First-principles data

## NaAuTe in P6₃mc, hexagonal
DFT-PBEsol results
elastic constant C44: 7.03 GPa
Poisson's ratio (Hill): 0.296
longitudinal sound speed in the polycrystalline material: 2.551 km s⁻¹
polycrystalline shear wave velocity: 1.374 km s⁻¹
Debye temperature from elastic wave velocities: 154.3 K

## Mn₃CdN in Pm3̄m, cubic
DFT-PBEsol results
remark: not the ground state
elastic constant C44: 116.4 GPa
largest atomic spin magnetic moment: 1.353 μ_B
Poisson's ratio (Hill): 0.262
longitudinal sound speed in the polycrystalline material: 6.434 km s⁻¹
polycrystalline shear wave velocity: 3.656 km s⁻¹
Debye temperature from elastic wave velocities: 541.2 K

## CuIn₂AsS₂ in I4̄m2, tetragonal
DFT-PBEsol results
elastic constant C44: 32.64 GPa
Poisson's ratio (Hill): 0.334
longitudinal sound speed in the polycrystalline material: 4.410 km s⁻¹
polycrystalline shear wave velocity: 2.200 km s⁻¹
Debye temperature from elastic wave velocities: 258.1 K

## YGe2TaO8 in I-4
PET-MAD-S 1.6 (machine-learned potential) results
elastic constant C44: 69.03 GPa
Poisson's ratio (Hill): 0.314
longitudinal sound speed in the polycrystalline material: 6.841 km s⁻¹
polycrystalline shear wave velocity: 3.561 km s⁻¹
Debye temperature from elastic wave velocities: 540.6 K

## Mo₅Nb₃ in P4/mmm, tetragonal
PET-OMAD-S (machine-learned potential) results
elastic constant C44: 61.01 GPa
Poisson's ratio (Hill): 0.343
longitudinal sound speed in the polycrystalline material: 5.717 km s⁻¹
polycrystalline shear wave velocity: 2.794 km s⁻¹
Debye temperature from elastic wave velocities: 370.3 K

## MnCo₃Ga₄ in P4/mmm, tetragonal
hybrid DFT (HSE06) results
remark: doubtful
elastic constant C44: 65.47 GPa
Poisson's ratio (Hill): 0.249
longitudinal sound speed in the polycrystalline material: 4.651 km s⁻¹
polycrystalline shear wave velocity: 2.689 km s⁻¹
Debye temperature from elastic wave velocities: 376.8 K

## MgAg2PbSe4 in I-42m
MACE-MPA-0 (machine-learned potential) results
elastic constant C44: 11.71 GPa
Poisson's ratio (Hill): 0.409
longitudinal sound speed in the polycrystalline material: 3.100 km s⁻¹
polycrystalline shear wave velocity: 1.215 km s⁻¹
Debye temperature from elastic wave velocities: 133.5 K

## LaPd₃Si in P4mm, tetragonal
MACE-MPA-0 (machine-learned potential) results
elastic constant C44: 36.75 GPa
Poisson's ratio (Hill): 0.365
longitudinal sound speed in the polycrystalline material: 4.163 km s⁻¹
polycrystalline shear wave velocity: 1.919 km s⁻¹
Debye temperature from elastic wave velocities: 241.2 K

## MoIr₅Al₄ in P4/mmm, tetragonal
PET-OMAD-S (machine-learned potential) results
elastic constant C44: 155.7 GPa
Poisson's ratio (Hill): 0.286
longitudinal sound speed in the polycrystalline material: 5.363 km s⁻¹
polycrystalline shear wave velocity: 2.937 km s⁻¹
Debye temperature from elastic wave velocities: 408.4 K

## Ru3ZnSi2 in P4/mmm
PET-MAD-S 1.6 (machine-learned potential) results
elastic constant C44: 105.2 GPa
Poisson's ratio (Hill): 0.278
longitudinal sound speed in the polycrystalline material: 6.215 km s⁻¹
polycrystalline shear wave velocity: 3.447 km s⁻¹
Debye temperature from elastic wave velocities: 490.4 K

## RbZnP in P6₃/mmc, hexagonal
MACE-MPA-0 (machine-learned potential) results
elastic constant C44: 14.70 GPa
Poisson's ratio (Hill): 0.233
longitudinal sound speed in the polycrystalline material: 4.147 km s⁻¹
polycrystalline shear wave velocity: 2.446 km s⁻¹
Debye temperature from elastic wave velocities: 267.5 K

## Ca₂Rh₃P in R3̄m, rhombohedral
PET-OMAD-S (machine-learned potential) results
elastic constant C44: 32.46 GPa
Poisson's ratio (Hill): 0.322
longitudinal sound speed in the polycrystalline material: 5.250 km s⁻¹
polycrystalline shear wave velocity: 2.689 km s⁻¹
Debye temperature from elastic wave velocities: 353.7 K

## BaEu3Zn2 in P4mm
PET-OMat-S (machine-learned potential) results
elastic constant C44: 14.61 GPa
Poisson's ratio (Hill): 0.192
longitudinal sound speed in the polycrystalline material: 2.586 km s⁻¹
polycrystalline shear wave velocity: 1.597 km s⁻¹
Debye temperature from elastic wave velocities: 160.8 K

## CaSnTe2 in P4/mmm
PET-OMat-S (machine-learned potential) results
elastic constant C44: 11.71 GPa
Poisson's ratio (Hill): 0.265
longitudinal sound speed in the polycrystalline material: 3.567 km s⁻¹
polycrystalline shear wave velocity: 2.018 km s⁻¹
Debye temperature from elastic wave velocities: 208.3 K

## Zn₃Hg₃Se₅Te in P3m1, trigonal
DFT-PBEsol results
elastic constant C44: 16.76 GPa
Poisson's ratio (Hill): 0.347
longitudinal sound speed in the polycrystalline material: 3.350 km s⁻¹
polycrystalline shear wave velocity: 1.620 km s⁻¹
Debye temperature from elastic wave velocities: 182.1 K

## HfRh₂Cu in P4/mmm, tetragonal
PET-OMat-S (machine-learned potential) results
elastic constant C44: 104.5 GPa
Poisson's ratio (Hill): 0.329
longitudinal sound speed in the polycrystalline material: 4.732 km s⁻¹
polycrystalline shear wave velocity: 2.390 km s⁻¹
Debye temperature from elastic wave velocities: 324.5 K